First-principles data

## B1 Pd3 [C2/m, No. 12], (001) face, slab: large
the study of adsorption in BEEF-vdW (on RPBE's structures) results
spread of the adsorption energy of H over BEEF-vdW's ensemble: 0.15 eV
spread of the adsorption energy of S over BEEF-vdW's ensemble: 0.16 eV
spread of the adsorption energy of H less that of S over BEEF-vdW's ensemble: 0.13 eV

## Be1 Pt8 [I4/mmm, No. 139], (211) face
r²SCAN results
surface energy: 1.9 J/m2

## Ge2 Ir2 Pb1 Sn3 [P2₁, No. 4]
r²SCAN results
bulk modulus: 82 GPa

## Ca3 Mn2 O14 Si4 [C2/c, No. 15]
r²SCAN+U results
volume: 12 Å³/atom

## Bi1 Li1 Mo1 O6 Sr1 [Pna2₁, No. 33], (100) face
r²SCAN results
surface energy: 0.4 J/m2

## L12 YAl3 [Pm-3m]
r²SCAN results
shear modulus: 70 GPa
Young's modulus: 165 GPa

## Ag1 Rb1 S2 Te1 U1 [Cmcm, No. 63]
HSE06 results
computed band gap: 1.4 eV

## Ni1 Zr3 [I-42m, No. 121], (101) face
r²SCAN results
surface energy: 1.8 J/m2

## Bi6 O20 P4 Pb1 [P-1, No. 2]
HSE06 results
magnetic moment: 0.0 μB/atom

## Al9 Cu1 N32 V8 Zn14 [P1, No. 1]
r²SCAN results
magnetic moment: 0.0 μB/atom

## Ba1 Ge3 Hf1 O9 [P321, No. 150]
r²SCAN results
formation energy: -2.3 eV/atom

## Nb4 Os4 Sb3 Sn1 [P-43m, No. 215], (100) face
r²SCAN results
surface energy: 2.2 J/m2

## Ag1 Mg2 Rh1 Sb2 [P-42m, No. 111]
r²SCAN+rVV10 results
bulk modulus: 79 GPa

## KThIr3Si3 [P4/nmm]
r²SCAN+rVV10 results
shear modulus: 25 GPa
Young's modulus: 61 GPa

## Cl15 Gd1 Li31 O8 P1 [P4mm, No. 99]
a learned potential, on a structure that the potential relaxed and DFT didn't results
volume by a learned potential, on a structure that it relaxed and DFT didn't: 13.51 Å³ per atom
formation energy by a learned potential, on a structure that it relaxed and DFT didn't: -2.035 eV per atom
energy above rivals by a learned potential, on a structure that it relaxed and DFT didn't: 68 meV per atom

## Ga1 Ir1 Pd1 Sn1 Te2 [P2₁/c, No. 14]
r²SCAN+rVV10 results
volume: 22 Å³/atom

## Au1 B8 Bi1 Hf5 [P3m1, No. 156]
r²SCAN results
bulk modulus: 168 GPa

## As1 Ga1 Ge2 [I-42d, No. 122], face: (0 0 1)
r²SCAN+rVV10, with faces that a learned potential relaxed and DFT didn't results
formation energy of a 5 nm particle, from slabs that a learned potential relaxed and DFT didn't: 0.117 eV per atom

## Al2 Cd1 Ga2 Sb6 Si1 [I-42d, No. 122]
r²SCAN+rVV10 results
binding energy of a hydrogen-like donor: 4.5 meV
orbital radius of a hydrogen-like donor: 111.5 Å
static permittivity that screens a point charge: 14.5

## tungsten sulfoselenide [P-3m1, No. 164]
r²SCAN+rVV10 results
density: 8.43 g/cm³
energy above competing phases: 11 meV/atom
cohesive energy: 5.48 eV/atom

## Ag4 Au11 Ni1 [I4/mmm, No. 139]
r²SCAN results
magnetic moment: 0.0 μB/atom

## B1 Nb11 Si11 Ta1 [Amm2, No. 38]
PBEsol results
shear modulus: 105 GPa
Young's modulus: 269 GPa

## Ce1 Ni2 Zn3 [P6/mmm, No. 191], (10-10) face
RPBE results
adsorption energy of N by RPBE: -1.14 eV

## Cu1 Ga2 Li4 S8 Sb1 [P-42m, No. 111], (211) face
r²SCAN+rVV10 results
surface energy: 0.7 J/m2

## C3 Hf2 Ta1 [Immm, No. 71], (010) face
r²SCAN results
surface energy: 1.7 J/m2

## Al5 Be1 Li4 Mg4 Na1 Te20 Zn5 [I-4, No. 82]
r²SCAN results
shear modulus: 17 GPa
Young's modulus: 44 GPa

## Ga2 Sn1 Ti3 [Immm, No. 71]
r²SCAN results
bulk modulus: 119 GPa

## Li2Mg2Hf3N6 [R-3m], neutral N vacancy, N-rich
r²SCAN results
formation energy: 4.2 eV

## As4 Hf10 Nb1 Si20 Ta1 [P-1, No. 2]
r²SCAN results
magnetic moment: 0.0 μB/atom

## Au1 O3 P1 [P2₁/c, No. 14]
HSE06 results
computed band gap: 4.0 eV

## CaNiVO5 [P-1]
r²SCAN+U results
magnetic moment: 0.0 μB/atom

## In2 Pd1 Pt1 [Fm-3m, No. 225], compare: mixture
PBEsol against the same mixture relaxed again results
energy in PBEsol above the mixture of its competing phases: 34 meV per atom